First-principles data

1. iridium(IV) oxide in P42/mnm, No. 136, iodine trapped by the iridium vacancy, I coordinated by 6 O: RPBE on rescaled r²SCAN geometries (remark: not checked against measurements; the small cell strains the interstitial, raising its energy) binding energy of interstitial I to the vacancy (positive if they attract, without zero-point energy) 6.99 eV, binding energy of interstitial I to the vacancy (positive if they attract, with zero-point energy from r2SCAN) 7.00 eV
2. hydroxyl-covered monoclinic HfO2(001) with a bridging OH density of 7.6 × 10¹⁴ cm⁻², N atom (in C11H24N3Zr; bonded to H, 2 C and Zr; donating an H bond to O) of reacted ZrCp(NMe2)3 (turned into C11H24N3Zr (with H from the slab, on Hf and O)), coverage = 0.95/nm2: r²SCAN ΔSCF on r²SCAN+rVV10 geometries (remark: not checked against measurements; other products may be lower) core-level N 1s binding-energy shift (relative to N bonded to 2 C and Zr in gaseous ZrCp(NMe2)3, a mean over 3 such atoms) 2.34 eV, initial-state part of the N 1s shift (relative to N bonded to 2 C and Zr in gaseous ZrCp(NMe2)3, a mean over 3 such atoms) 2.61 eV, final-state (screening) part of the N 1s shift (relative to N bonded to 2 C and Zr in gaseous ZrCp(NMe2)3, a mean over 3 such atoms) -0.27 eV
3. amorphous indium-gallium oxide (1:2 In:Ga), Ga atom (bonded to 4 O; 3.72 Å from the defect) at an O vacancy holding two H (charge +2; as one H on metal and a hydroxyl; the missing O was bonded to 3 Ga; nearest metals Ga at 2.0 Å, Ga at 2.1 Å, Ga at 2.3 Å, Ga at 2.8 Å and Ga at 3.1 Å): LAK on r²SCAN geometries (remark: such values missed their lab check; a learned potential made the glass) quadrupole coupling C_Q of ⁷¹Ga -26.5 MHz
4. Al3O3N with an amorphous structure, reaction Al-O + H2 → Al-H + H-O of one molecule with one Al-O bond, at one 1.74 Å bond picked for a low transition state, with the attacked Al bonded to 3 O and 1 N, and the leaving O to 3 Al at angles of 117° and 126° to the bond, in the product: r²SCAN+rVV10 (remark: a learned potential made the glass; other bonds change too; the attacked bond doesn't fully break) Bader charge of the attacked Al 2.47 e, Bader charge of the leaving O -1.55 e, Bader charge of the molecule's attacking H -0.78 e, Bader charge of the transferred H 0.65 e
5. SiHCl2 adsorbed on Si-terminated TaSi2(10-12) precovered with 7.9 Br per nm², 1.53 nm² cell: rev-vdW-DF2 (remark: this method missed its lab check on clean surfaces; the surface itself rearranges; the layer rearranges into a higher form than its reference, and a lower one may exist; an adsorbed state may be short-lived; the layer has a lower arrangement that the search missed; may include a further rebuilding of the surface) change in adsorption energy from the clean surface (positive if weaker) 1.31 eV
6. reaction AlH(CH3)2* → Al(CH3)2* + H* on Al-terminated RuAl(100) precovered with 1.9 dmbd per nm², 1.61 nm² cell, dmbd: 2,3-dimethylbutadiene: harmonic transition-state theory on optB88-vdW//rev-vdW-DF2 (remark: the same calculation in rev-vdW-DF2 missed its lab check on clean surfaces' barriers) log10 of the forward rate constant in s⁻¹ (200 °C) -0.1, log10 of the forward rate constant in s⁻¹ (300 °C) 2.3, log10 of the forward rate constant in s⁻¹ (400 °C) 4.0, log10 of the reaction probability per collision from the gas (300 °C, if the layer doesn't block it) -1.5
7. gas-phase abstraction Ru(MeCp)2 + NH2 → Ru(cyclo[C(CH2)CHCHCHCH])(MeCp) + NH3: transition-state theory with Eckart tunneling on PBE0-D3(BJ)//ωB97X-D3(BJ) (remark: not checked against measurements) log10 of the rate constant in cm³ molecule⁻¹ s⁻¹ (100 °C, high-pressure limit) -14.6, log10 of the rate constant in cm³ molecule⁻¹ s⁻¹ (200 °C, high-pressure limit) -14.4, log10 of the rate constant in cm³ molecule⁻¹ s⁻¹ (300 °C, high-pressure limit) -14.2, log10 of the rate constant in cm³ molecule⁻¹ s⁻¹ (400 °C, high-pressure limit) -14.0
8. wurtzite AlN in P63mc, C on Al's site, net spin 0 μB at charge +1 and 1 μB at charge 0: HISS (remark: one vibration describes it poorly; the carrier changes its orbital on the way; from an extrapolated curve; such barriers missed their lab check, and real ones can be far lower) classical capture barrier from the configuration-coordinate curves (electron capture at charge +1) 0.09 eV
9. 4H-carborundum in P63mc, No. 186, Y_{Si}, at the k site of Si, total magnetic moment 1 μ_B for q = 0 and 0 μ_B for q = -1: HSE (remark: such values missed their lab check) relaxation energy (charge 0, from the geometry of charge -1) 0.41 eV, Huang Rhys factor (charge 0, from the geometry of charge -1) 10, effective phonon energy (charge 0, along the 0/-1 configuration coordinate) 34 meV, relaxation energy (charge -1, from the geometry of charge 0) 0.47 eV, Huang Rhys factor (charge -1, from the geometry of charge 0) 12, effective phonon energy (charge -1, along the 0/-1 configuration coordinate) 35 meV
10. amorphous In-Ga-Zn oxide (In:Ga:Zn = 10:1:1), In atom (neighbours O at 2.06, 2.07, 2.12, 2.16 and 2.17 Å; nearest metal In at 3.14 Å; 4.66 Å from the defect) at an O vacancy holding one H (charge 0; as H on metal; the missing O was bonded to 3 In and 1 Ga; nearest metals Ga at 1.8 Å, In at 2.3 Å, In at 2.5 Å, In at 2.8 Å and In at 3.5 Å): r²SCAN (remark: not checked against measurements; a learned potential made the glass; it may ionize in a larger cell; this method's Ga and In couplings were 30 to 70% too small in two measured radicals; the isotropic part lacks core polarization; this form is never the stable one in HSE06) isotropic ¹¹⁵In hyperfine coupling 102 MHz, principal ¹¹⁵In hyperfine value (smallest in size) 98.0 MHz, principal ¹¹⁵In hyperfine value (middle in size) 99.0 MHz, principal ¹¹⁵In hyperfine value (largest in size) 110 MHz
11. pristine (10-10) facet of hexagonal wurtzite ZnO, etch step NF3(g) → F (on 1 Zn) + F (on 2 Zn) + NF (on 1 O), with the surface's Zn-O formed, and Zn-O parted (NF3 breaking its N-F bond), simulation box with 1.34 nm² in-plane area: transition-state theory on RPBE//r²SCAN+rVV10 (remark: not checked against measurements; a lower path may exist) log10 of the rate of crossing the barrier in s⁻¹ (from the gas at 1 Torr, per free site, 25 °C) -8.4, log10 of the rate of crossing the barrier in s⁻¹ (from the gas at 1 Torr, per free site, 250 °C) -3.9, log10 of the rate of crossing the barrier in s⁻¹ (from the gas at 1 Torr, per free site, 600 °C) -1.3
12. gas-phase abstraction from SiCl4 by GeH3 to form SiCl3 and GeH3Cl: ωB97M-V//ωB97X-D3(BJ) reaction enthalpy at 298 K 56.2 kJ/mol, Gibbs energy of reaction at 100 °C and 1 bar 47.7 kJ/mol, Gibbs energy of reaction at 200 °C and 1 bar 45.5 kJ/mol, Gibbs energy of reaction at 300 °C and 1 bar 43.4 kJ/mol, Gibbs energy of reaction at 400 °C and 1 bar 41.3 kJ/mol
13. P-substituted anatase TiO2 with 4 of the Ti atoms replaced and 1 removed in every 16 formula units, lowest-energy config. found, stress = 0, SG P1, ideal anatase axes, a ≤ b, single domain, const. strain, T = 0 K: r²SCAN+rVV10 with PBEsol's Born charges and ε∞ (remark: this method missed its lab check) permittivity between fields of ±1 MV/cm (along a) 30.7, polarization induced by 1 MV/cm (along a, in the stiffer sense) 2.60 μC/cm², energy density stored at 1 MV/cm (along a, in the stiffer sense) 1.28 J/cm³, polarization induced by 1 MV/cm (along a, in the softer sense) 2.66 μC/cm², energy density stored at 1 MV/cm (along a, in the softer sense) 1.32 J/cm³
14. (650) elemental rhodium surface in Fm-3m, No. 225, non-reconstructed, misoriented from the (110) plane: RPBE on rescaled PBEsol geometries (remark: not checked against measurements) work function 4.40 eV; vs experiment: Rh (fcc, Fm-3m): work function = 4.8 eV (photoelectric)
15. reaction of RuCl2(CO)3 with HI to form RuClI(CO)3 and HCl in the gas phase: ωB97X-D3(BJ) Ru-I distance (new bond in the first product) 2.60 Å, Ru-I Mayer bond order (new bond in the first product) 1.02, Hirshfeld charge on the Ru in the first product 0.34 e, H-Cl distance (new bond in the second product) 1.28 Å, H-Cl Mayer bond order (new bond in the second product) 0.99
16. an As dangling bond (backed by one Al, one Ga and one In) near the interface of Al2O3 on As-terminated In0.5Ga0.5As(001), 1.1 Å into the In0.5Ga0.5As from interface 1, the upper As-terminated (001) face of In0.5Ga0.5As against Al2O3, total charge 0, reaction: As-H + H2O → As-OH + H2: r²SCAN + transition-state theory with a kT/h prefactor (remark: one path at one site in one model; an end point may not be fully relaxed; may include a change elsewhere in the stack; more than one step, with one saddle converged; not checked against measurements) log10 of the zero-point-corrected forward rate per second (at 125 °C) -9.3, log10 of the zero-point-corrected forward rate per second (at 400 °C) 0.0